DFT results

With DFT (PBEsol), we obtain for intermetallic NbRh4Al [F-43m] an isotropic Poisson ratio (VRH) of 0.349, a longitudinal sound velocity vl (polycrystalline) of 5.898 km s⁻¹, a polycrystalline transverse sound velocity of 2.839 km s⁻¹ and a θD from the mean sound velocity of 385.2 K.
Calculations on ZrB12 [Fm-3m] with TM yield a density of states within about 0.4 eV of the Fermi energy of 0.099 states/eV per atom.